Simulation summary

## monoclinic Sn3AgNi3 [Cm]
MACE-MPA-0 (machine-learned potential) results
B_0: 87 GPa

## orthorhombic PbCdCs2 [Cmcm]
optB88-vdW results
B_0: 14 GPa

## URhSb [F-43m]
DFT (r2SCAN) results
B_0: 124 GPa

## tetragonal SnGaIr2Fe4 [P-4m2], with the lattice vectors of Fe4Ir2GaGe
DFT-PBEsol results
B_0: 285 GPa

## trigonal Pb4Sn5Si3 [P3m1]
PET-OMat-S (machine-learned potential) results
B_0: 37 GPa

## FeNi4Zn2Sn [P4/mmm]
MACE-MPA-0 (machine-learned potential) results
remark: not the ground state; doubtful: it relaxed to a cell whose proportions differ from the given one's by over 8%
B_0: 145 GPa

## rhombohedral Ni2Fe2Mn3 [R3m]
SevenNet-l3i5 (machine-learned potential) results
B_0: 305 GPa

## Pd2AgSn [Pmmm]
PET-MAD-S 1.6 (machine-learned potential) results
B_0: 114 GPa

## SnS2 [R-3m], on the lattice of SnSe2
rev-vdW-DF2 results
B_0: 12 GPa
experiment: unstrained SnS2 (P-3m1): bulk modulus 27.9 GPa

## tetragonal VCo2Si2 [I4/mmm]
DFT-PBEsol results
B_0: 205 GPa

## rhombohedral AlRu4Nb3 [R-3m], with the lattice vectors of Nb3Ru4In
DFT-PBEsol results
B_0: 205 GPa

## orthorhombic AlGa4B3P8 [Pmm2]
PET-OMat-S (machine-learned potential) results
B_0: 100 GPa

## tetragonal TaScMg [I4mm], with the lattice vectors of MgScZr
MACE-MPA-0 (machine-learned potential) results
B_0: 45 GPa

## orthorhombic Sn2MnZr4Hf2 [Amm2]
MACE-MPA-0 (machine-learned potential) results
remark: doubtful: it relaxed to a cell whose proportions differ from the given one's by over 8%
B_0: 99 GPa

## RbCd4P2Sb [R-3m]
PET-OMat-S (machine-learned potential) results
B_0: 33 GPa

## WMoIr2Ni4 [Amm2]
DFT (r2SCAN) results
B_0: 293 GPa